First-principles data

Q: What does r2SCAN on r2SCAN+rVV10 geometries give for a surface Ru atom (bonded to 3 H and 9 Ru, and to C of the adsorbate; 0.4 Å above the adsorbate-free surface's top heavy atom) beside intact adsorbed CF2 on Ru(0001), with a full layer of H in fcc hollows (coverage 0.99 per nm²) (remark: at best metastable, as a reacted form is lower; a bond of the surface opens)?
A: The ground-state partial charge on Ru from Bader analysis is 0.24 e and the Bader atomic charge q(Ru) in the core-hole final state, hole charge counted is -0.12 e.